First-principles data

compound	space group	case	measured	functional	remark	formation energy from the elements [eV/atom]
HfSi2	P6/mmm	-	-	DFT-r2SCAN	-	-0.13
NbTaC₂	R3m	-	-	PET-OMAD-S (machine-learned potential)	-	-0.01
laitakarite (Bi4Se3)	R-3m	-	-	PW91	doubtful: it includes the strain energy of another functional's geometry	-0.29
SeS₂ (selenium disulphide)	C2	P1 ordered phase, 33% dissimilar pairs	-	PBE+D3(BJ)	-	-0.05
W₂S₃Se	P6̄m2	-	-	optB88-vdW	doubtful: it includes the strain energy of another functional's geometry	-0.96
GaAlNSb	P3m1	-	-	DFT-r2SCAN	doubtful: it includes the strain energy of another functional's geometry	-0.11
Ga3Al2As5	R3m	-	-	PBE+D4	doubtful: it includes the strain energy of another functional's geometry	-0.36
ZrPtSi	F4̄3m	-	-	DFT-PBEsol	-	-1.07
Y₂Al₅In	I4/mmm	-	-	DFT-PBE	-	-0.40
Ga2AlN3	P3m1	P3m1 order with 17% unlike pairs	-	PET-OMAD-S (machine-learned potential)	-	-0.90
PbGe₁₅	P3m1	-	-	PET-OMat-S (machine-learned potential)	-	0.06
TaWSe4	P-6m2	-	-	rVV10	-	-0.58
Cs₄HFCl₂	Cmmm	-	-	DFT-PBE	-	-1.64
PtNiSi3	P3m1	-	-	DFT-PBE	doubtful: it includes the strain energy of another functional's geometry	-0.25
NbMoSi4	Cmme	-	-	optB88-vdW	-	-0.32
kyanite (Al₂SiO₅)	P1̄	-	formation enthalpy -2593.8 kJ/mol, or -3.3604 eV/atom (kyanite, 298.15 K)	MACE-MPA-0 (machine-learned potential)	-	-3.09